Q: What does optB88-vdW//r²SCAN+rVV10 give for the reaction [C6H5N]H* + Hf(NMe2)4 → [C6H5N]Hf(NMe2)3* + HNMe2 (Hf(NMe2)4 = tetrakis(dimethylamido)hafnium) at a full inhibitor layer of aniline (bound by aniline + OH* → C6H6N* + H2O; 4.6 per nm²), less one molecule per cell, on OH-terminated monoclinic HfO2(-111) (2.3 terminal and 2.3 bridging OH nm⁻²) (1.31 nm² cell) (remark: not checked against measurements; from a constrained structure, not a true saddle)?
A: The transition-state energy (relative to the separated reactants) is 3.24 eV and the activation barrier (from the adsorbed state) is 4.19 eV.

Q: What does transition-state theory on r²SCAN+rVV10 give for tricarbonyl(trimethylenemethane)ruthenium adsorbed on a full inhibitor layer of (dimethylamino)trimethylsilane (bound by SiMe3(NMe2) + H* → SiC3H9* + C2H7N; 3.4 per nm²), less one molecule per cell, on Si(100)-(2×1) with one Si–OH and one Si–H per dimer and all Si–OH sites along the same edge of the row (1.18 nm² cell) (remark: not checked against measurements; with estimated vibrations)?
A: The Arrhenius activation energy of molecular desorption (250 °C) is 0.64 eV, the log10 of the prefactor of molecular desorption in s⁻¹ (250 °C) is 17.6, the log10 of the rate constant of molecular desorption in s⁻¹ (150 °C) is 9.9, the log10 of the rate constant of molecular desorption in s⁻¹ (250 °C) is 11.4 and the log10 of the rate constant of molecular desorption in s⁻¹ (350 °C) is 12.4.

Q: What does r²SCAN+rVV10 give for the reaction MoOCl3* + H2 → MoHOCl2* + HCl on Cu2O(100) with 5.6 μ-OH per square nanometre (modelling native copper oxide) carrying the O-MoOCl3* from O-H* + MoOCl4 → O-MoOCl3* + HCl (1.43 nm² cell) (remark: not checked against measurements; the precursor's own reaction is doubtful)?
A: The activation barrier (from the adsorbed state) is 1.08 eV, the transition-state energy (relative to the separated reactants) is 0.98 eV, the reaction energy (from the separated reactants to the adsorbed products) is 0.97 eV, the reaction energy (from the separated reactants to the separated products) is 1.30 eV and the desorption energy of the gaseous product is 0.33 eV.

Q: What does rev-vdW-DF2//r²SCAN+rVV10 give for tetrakis(dimethylamido)zirconium adsorbed on disordered RuO2 layer on Ru(0001), with 3.8 OH per nm² (a model of ruthenium's native oxide) (1.57 nm² cell) (remark: not checked against measurements; includes a change of the surface's moments; includes a rearrangement of the surface; its electronic state is in doubt; one patch of a glass that a learned potential made)?
A: The molecular adsorption energy (negative if bound) is -3.10 eV.

Q: What does r²SCAN+rVV10 give for the reaction Hf(NMe2)4 → C8H23HfN4* + H* (by C-H scission; Hf(NMe2)4 = tetrakis(dimethylamido)hafnium) at a full inhibitor layer of butanethiol (bound by BuSH → C4H9S* + ½ H2; 6.1 per nm²) on bare (110) face of tungsten (1.48 nm² cell) (remark: not checked against measurements; from a constrained structure, not a true saddle)?
A: The transition-state energy (relative to the separated reactants) is 6.65 eV, the activation barrier (from the adsorbed state) is 7.14 eV and the shift of the transition-state energy by the inhibitor (inhibited less uninhibited surface, each at its best site) is 10.27 eV.

Task: estimate the transition-state theory on r²SCAN+rVV10 result for tetraisopropoxohafnium adsorbed on a full inhibitor layer of acetic acid (bound by AcOH → C2H3O2* + ½ H2; 6.7 per nm²) on bare (111) face of copper (1.48 nm² cell) (remark: not checked against measurements; with estimated vibrations).
Answer: Arrhenius activation energy of molecular desorption (250 °C) 0.71 eV, log10 of the prefactor of molecular desorption in s⁻¹ (250 °C) 19.9, log10 of the rate constant of molecular desorption in s⁻¹ (150 °C) 11.4 and log10 of the rate constant of molecular desorption in s⁻¹ (250 °C) 13.0

Q: What does transition-state theory on optB88-vdW//r²SCAN+rVV10 give for the reaction C6H11O* + H2O → C6H12O + OH* at a full inhibitor layer of 3-hexyne (bound by hexyne + H* → C6H11*; 2.7 per nm²) on OH-terminated a-WO3 (4.1 OH/nm²) as a model for tungsten native oxide (1.46 nm² cell, gas at 10 Pa) (remark: r2SCAN+rVV10 missed its lab check on layers' densities and losses; one patch of a glass that a learned potential made)?
A: The Arrhenius activation energy of the reaction from the adsorbed state (250 °C) is 1.47 eV, the log10 of the rate constant of the reaction from the adsorbed state in s⁻¹ (250 °C) is -3.1, the log10 of the reverse rate constant in s⁻¹ (250 °C) is 2.4 and the log10 of the reaction probability per collision (250 °C) is -15.1.

Task: estimate the HSE06-D3(BJ)//r²SCAN+rVV10 result for the reaction MoCl5 → MoCl4* + Cl* at a full inhibitor layer of benzoic acid (bound by PhCOOH + OH* → C7H5O2* + H2O; 4.5 per nm²), less one molecule per cell, on amorphous Al2O3 with 7.2×10¹⁴ OH/cm² (1.11 nm² cell) (remark: not checked against measurements; a product has no bond to the surface, and might desorb; a surface atom is drawn up, over an unknown barrier; one patch of a glass that a learned potential made; the slab has a lower form).
Answer: reaction energy (from the separated reactants to the adsorbed products) -1.20 eV

Task: estimate the rev-vdW-DF2//r²SCAN+rVV10 result for the reaction O-H* + RuCp2 → O-Ru(C5H5)* + CpH (RuCp2 = bis(cyclopentadienyl)ruthenium) on amorphous InGaZnO4 with 6.9 OH per nm² (1.16 nm² cell) (remark: r2SCAN+rVV10 missed its lab check on barriers; one patch of a glass that a learned potential made; the slab has a lower form).
Answer: activation barrier (from the adsorbed state) 1.84 eV and transition-state energy (relative to the separated reactants) 0.99 eV

Q: What does transition-state theory on r²SCAN+rVV10 give for the reaction O-H* + MoO2Cl2 → O-MoO2Cl* + HCl at a full inhibitor layer of phenylphosphonic acid (bound by PhPO3H2 + OH* → PC6H6O3* + H2O; 3.4 per nm²), less one molecule per cell, on amorphous SiO2 with 4.1×10¹⁴ OH/cm² (1.45 nm² cell, gas at 10 Pa) (remark: not checked against measurements; one patch of a glass that a learned potential made; the slab has a lower form; with estimated vibrations)?
A: The log10 of the prefactor of the reaction from the adsorbed state in s⁻¹ (400 °C) is 13.2 and the log10 of the rate constant of the reaction from the adsorbed state in s⁻¹ (400 °C) is 3.0.

Q: What does optB88-vdW//r²SCAN+rVV10 give for the reaction RuO4 → RuO3* + O* at a full inhibitor layer of 1-octanethiol (bound by OctSH → C8H17S* + ½ H2; 5.7 per nm²), less one molecule per cell, on bare (0001) face of ruthenium (1.57 nm² cell) (remark: not checked against measurements; the reference layer relaxed to a lower form)?
A: The reaction energy (from the separated reactants to the adsorbed products) is -3.93 eV.

Task: estimate the transition-state theory on rev-vdW-DF2//r²SCAN+rVV10 result for tricarbonyl(trimethylenemethane)ruthenium adsorbed on a full inhibitor layer of pinacolborane (bound by HBpin + H* → BC6H12O2* + H2; 1.7 per nm²), less one molecule per cell, on a-Si3N4 surface bearing 4.3 NH2 groups and 4.3 NH groups per nm² (1.16 nm² cell, gas at 10 Pa) (remark: not checked against measurements; one patch of a glass that a learned potential made; the slab has a lower form; with estimated vibrations).
Answer: log10 of the equilibrium fractional coverage by the intact molecule, ignoring reactions (250 °C) -8.1